(100) MoMn2B4 surface (Immm), film thickness 7.5 Å | BEEF-vdW | E_vac − E_F 5.2 eV
(010) TaV2N surface (C2/m), film thickness 6.5 Å | PBEsol | electronic density of states near the Fermi level (within about 0.2 eV) 0.881 states/eV per atom
(010) LaRu2B2 surface (Fddd), film thickness 6.8 Å | PBEsol | E_vac − E_F 4.1 eV
(101) ordered Mg0.5Zn0.5Hf2 surface (P4/mmm), film thickness 12.2 Å | HSE06 | E_vac − E_F 3.3 eV
gamma-Si3N4 (Fd-3m), Rh_Si center (4-fold site), 4.17% Rh-doped | PBEsol | M_tot per cell 1 μ_B | maximum local spin moment 0.433 μ_B
Zr7As4 (P-1), Bi substituting for As (site 4 of 4), 1 in 16 | LDA | electronic density of states near the Fermi level (within about 0.4 eV) 0.716 states/eV per atom
Co3Si (P63/mmc), Ag_Co center, on 1 of 18 sublattice sites | r2SCAN | ΔE_sub 2.1 eV
La3PdPtGe2 (C2/c) | r2SCAN | average distance between Pd and its 5 nearest neighbours 2.755 Å | average distance between Pt and its 5 nearest neighbours 2.742 Å
FeNiTe (P-3m1) | LDA | orbital magnetic moment of the most magnetic element 0.050 μ_B | Poisson's ratio from the Hill-averaged bulk and shear moduli 0.337
HfTaS2Te2 (P3m1), As_S center (next to 3 Ta), on 1 of 8 sublattice sites | r²SCAN+D3(BJ) | a 3.665 Å | cell length c 12.78 Å | average distance from the impurity site to the 3 nearest atoms 2.558 Å | lattice volume change on a per-atom basis 0.561 %
(11-20) ZrV3C4 surface (R-3m), film thickness 7.5 Å | HSE12s | computed band-gap energy 0.0 eV
(111) La2NiGa6 surface (Fm-3m), film thickness 15.3 Å | PBEsol | electronic density of states near the Fermi level (within about 0.2 eV) 0.426 states/eV per atom
RuCo2Ni2Al5 (P4mm), (110) surface, 4.1 Å film | PBEsol | magnetic moment per atom 0.1 μ_B/atom
Ge12Si19Sb (Cm) | vdW-DF-cx | computed HOMO-LUMO energy gap ΔE_HL 0.000 eV
VMoIr6 (P-6m2), neutral O_i center, 24-atom supercell, elemental reference states | HSE06 (remark: doubtful: it includes the strain energy of another functional's geometry) | E_f 1.8 eV
Ag5Cu3 (Pmm2) | r2SCAN | electronic density of states near the Fermi level (within about 0.4 eV) 0.270 states/eV per atom
Co7Rh (Imm2) | PBEsol+DMFT | largest paramagnetic-state d-shell local moment at long times 0.727 μ_B | largest instantaneous d-shell magnetic moment 1.613 μ_B | mass enhancement factor 2.037
WSSe (Pmma), sheet, 4 layers | rev-vdW-DF2 | VBM depth below vacuum 5.1 eV
Zr2PtSi2Ge, (100)-cut slab, roughly 8 angstroms thick, using the ordered phase's crystallographic axes, outermost germanium atoms replaced by titanium | HSE06 (remark: doubtful: this k-mesh is coarse for a metal) | E_vac − E_F 3.9 eV
Mg2WPd9 (P4/mmm) | r2SCAN | volume 15 Å3/atom
ordered Hf0.5Zr0.5NbN2 (P-6m2), C_N center (next to 3 Nb and 3 Zr), on 1 of 16 sublattice sites | PBEsol | electronic density of states near the Fermi level (within about 0.4 eV) 0.368 states/eV per atom
fluorite PuO2 | PBEsol+U | maximum local spin moment 4.351 μ_B
Mg2AuZn3 (Fmmm), neutral Au_Mg center (next to 2 Au, 2 Mg and 10 Zn), 36-atom supercell, elemental reference states | PBEsol (remark: doubtful) | E_f 0.2 eV
ordered In0.25Ga0.5Al0.25P (P3m1) | PBEsol | computed largest gap near E_F 0.989 eV | computed HOMO-LUMO energy gap ΔE_HL 0.989 eV
AuCu7Sn8 (P-3m1), neutral v_Cu center (site 4 of 4), cell size N_atoms = 48 | r2SCAN | mean outward displacement of first-shell atoms from the defect site -0.069 Å | largest displacement magnitude among host-lattice atoms 0.088 Å
TiAuTl (F-43m) | r²SCAN+D3(BJ)-ATM | volume 21 Å3/atom
NiNbO4 (C2/m) | HSE03 | electronic density of states near the Fermi level (within about 0.4 eV) 0.104 states/eV per atom
B2 PdAl (Pm-3m), Ni_Pd center, on 1 of 16 sublattice sites | HSE06 | ΔE_sub 0.8 eV
(311) Cu3Au-type Pt3Sn surface, film thickness 7.2 Å | HSE06 | electronic density of states near the Fermi level (within about 0.2 eV) 0.483 states/eV per atom
RhCoCu2Al6 (P3m1), (11-20) surface, 8.1 Å film | HSE03 | E_vac − E_F 4.6 eV
Ti4AuSbN2 (P-6m2), Sn_Sb center, on 1 of 4 sublattice sites | PBEsol | electronic density of states near the Fermi level (within about 0.4 eV) 0.697 states/eV per atom
V4AuC3 (P63/mmc) | HSE06 | electronic density of states near the Fermi level (within about 0.4 eV) 0.387 states/eV per atom